First-principles data

compound  space group  method  remark  energy of mixing from Cd3HgSe4 and Mg3HgSe4 in the R3m structure [meV/atom]
magnesium cadmium mercury selenide Mg2CdHgSe4  Cm  r²SCAN+D4  doubtful: it includes the strain energy of another functional's geometry  1.956